Calculated properties

Formula; Symmetry; System; Functional; Remark; Static εr; lab value
Ca2Ta2O7; No. 12; -; r2SCAN; -; 9.3; Ca2Ta2O7 (monoclinic weberite polytype): static permittivity 22.6 (ceramic, microwave frequency, corrected for porosity)
K2ThCu2S4; No. 12; biaxially strained by +1.5% in the (100) plane; r2SCAN; -; 11.5; -
NaAlPH; No. 186; external pressure of 10 GPa; PBEsol; -; 9.0; -
Sr2Sc2O5; No. 12; external pressure of 10 GPa; PBEsol; -; 14.0; -
Fr2AgGaF6; No. 225; -; PBEsol; -; 9.6; -
NaLi2BiI6; No. 146; -; PBEsol; -; 12.3; -
Li2AcGaSe3S; No. 8; -; PBEsol; -; 13.8; -
LiCuInAlTe4; I-4; +2% uniaxial strain along [110]; r2SCAN; -; 10.0; -
Mg5ZnS2Se2Te2; No. 1; -; r2SCAN; -; 7.5; -
ScAgS2; No. 166; -; PBEsol; -; 13.1; -
CaAg2SiSeS3; No. 1; -; PBEsol; doubtful; 16.4; -
RbBaSrO6Cl; No. 160; -; r2SCAN; -; 10.6; -
C; No. 227; -; r²SCAN+D3(BJ)-ATM; -; 5.8; static permittivity 5.5 (diamond, undoped)
Sr4SbPBr2; No. 119; external pressure of 1 GPa; r2SCAN; -; 12.5; -
KNa2H3; Immm; -; PBEsol; -; 20.7; -
InAl4P3As2; R3m; -; PBEsol; -; 11.5; -